Simulation summary

HSE06 ΔSCF on r²SCAN+rVV10 geometries gives a surface N atom (bonded to 3 Si; 2.0 Å below the adsorbate-free surface's top heavy atom; N-Si 1.74 to 1.77 Å; one of 2 alike) beside reacted SiH4 (split into SiH3 (on N) and H (on Si)) on bare β-Si3N4(10-10) (coverage 0.76 per nm²) (remark: its lab check passed, but had no case like this; other products may be lower) a core-level N 1s binding energy (from the vacuum level of the adsorbate-free surface, calibrated to one measured line) of 403.32 eV and a core-level N 1s binding-energy shift (relative to the substrate's own line) of -0.26 eV.